Calculated properties

At the a learned potential, on slabs that it relaxed and DFT didn't level, Mg2LiF5 (space group Pmn2_1, No. 31) shows a weighted surface energy ⟨γ⟩ from the Wulff construction (slabs optimised with an ML potential, not with DFT) of 0.65 J/m^2, a relative area of the predominant {hkl} family on the equilibrium crystal shape (ECS), from MLIP-optimized slabs without DFT reoptimization of 47 %, an equilibrium morphology flatness from MLFF-optimised slabs without DFT re-optimisation of 2.23, an equilibrium crystal shape (ECS) elongation from MLFF-relaxed slabs without DFT relaxation of 1.04 and a Wulff shape sphericity (MLIP-relaxed slabs, no DFT relaxation) of 0.83.

According to a learned potential, on slabs that it relaxed and DFT didn't, Ta3S2 (space group P2_1, No. 4) has a weighted surface energy ⟨γ⟩ from the Wulff construction (slabs optimised with an ML potential, not with DFT) of 0.62 J/m^2, a relative area of the predominant {hkl} family on the equilibrium crystal shape (ECS), from MLIP-optimized slabs without DFT reoptimization of 68 %, an equilibrium morphology flatness from MLFF-optimised slabs without DFT re-optimisation of 3.72, an equilibrium crystal shape (ECS) elongation from MLFF-relaxed slabs without DFT relaxation of 1.7 and a Wulff shape sphericity (MLIP-relaxed slabs, no DFT relaxation) of 0.61.

According to a learned potential, on slabs that it relaxed and DFT didn't, MgNbF6 (space group P4/m) has a weighted surface energy ⟨γ⟩ from the Wulff construction (slabs optimised with an ML potential, not with DFT) of 0.25 J/m^2, a relative area of the predominant {hkl} family on the equilibrium crystal shape (ECS), from MLIP-optimized slabs without DFT reoptimization of 66 %, an equilibrium morphology flatness from MLFF-optimised slabs without DFT re-optimisation of 1, an equilibrium crystal shape (ECS) elongation from MLFF-relaxed slabs without DFT relaxation of 1.35 and a Wulff shape sphericity (MLIP-relaxed slabs, no DFT relaxation) of 0.88.

At the a learned potential, on slabs that it relaxed and DFT didn't level, PbErBiO4 (space group P42/m) shows a weighted surface energy ⟨γ⟩ from the Wulff construction (slabs optimised with an ML potential, not with DFT) of 0.75 J/m^2, a relative area of the predominant {hkl} family on the equilibrium crystal shape (ECS), from MLIP-optimized slabs without DFT reoptimization of 39 %, an equilibrium morphology flatness from MLFF-optimised slabs without DFT re-optimisation of 1, an equilibrium crystal shape (ECS) elongation from MLFF-relaxed slabs without DFT relaxation of 1.13 and a Wulff shape sphericity (MLIP-relaxed slabs, no DFT relaxation) of 0.93.

At the a learned potential, on slabs that it relaxed and DFT didn't level, Tb5Al4C6H2 (space group R-3m, No. 166) shows a weighted surface energy ⟨γ⟩ from the Wulff construction (slabs optimised with an ML potential, not with DFT) of 1.13 J/m^2, a relative area of the predominant {hkl} family on the equilibrium crystal shape (ECS), from MLIP-optimized slabs without DFT reoptimization of 53 %, an equilibrium morphology flatness from MLFF-optimised slabs without DFT re-optimisation of 2.08, an equilibrium crystal shape (ECS) elongation from MLFF-relaxed slabs without DFT relaxation of 1 and a Wulff shape sphericity (MLIP-relaxed slabs, no DFT relaxation) of 0.78.

At the a learned potential, on slabs that it relaxed and DFT didn't level, ZrBH (space group R-3m, No. 166) shows a weighted surface energy ⟨γ⟩ from the Wulff construction (slabs optimised with an ML potential, not with DFT) of 2.06 J/m^2, a relative area of the predominant {hkl} family on the equilibrium crystal shape (ECS), from MLIP-optimized slabs without DFT reoptimization of 43 %, an equilibrium morphology flatness from MLFF-optimised slabs without DFT re-optimisation of 1.89, an equilibrium crystal shape (ECS) elongation from MLFF-relaxed slabs without DFT relaxation of 1 and a Wulff shape sphericity (MLIP-relaxed slabs, no DFT relaxation) of 0.86.

At the a learned potential, on slabs that it relaxed and DFT didn't level, TmBiS3 (space group R-3) shows a weighted surface energy ⟨γ⟩ from the Wulff construction (slabs optimised with an ML potential, not with DFT) of 0.50 J/m^2, a relative area of the predominant {hkl} family on the equilibrium crystal shape (ECS), from MLIP-optimized slabs without DFT reoptimization of 53 %, an equilibrium morphology flatness from MLFF-optimised slabs without DFT re-optimisation of 1.42, an equilibrium crystal shape (ECS) elongation from MLFF-relaxed slabs without DFT relaxation of 1 and a Wulff shape sphericity (MLIP-relaxed slabs, no DFT relaxation) of 0.88.

According to a learned potential, on slabs that it relaxed and DFT didn't, CuK2F4 (space group Cmce, No. 64) has a weighted surface energy ⟨γ⟩ from the Wulff construction (slabs optimised with an ML potential, not with DFT) of 0.32 J/m^2, a relative area of the predominant {hkl} family on the equilibrium crystal shape (ECS), from MLIP-optimized slabs without DFT reoptimization of 39 %, an equilibrium morphology flatness from MLFF-optimised slabs without DFT re-optimisation of 1.25, an equilibrium crystal shape (ECS) elongation from MLFF-relaxed slabs without DFT relaxation of 1 and a Wulff shape sphericity (MLIP-relaxed slabs, no DFT relaxation) of 0.84.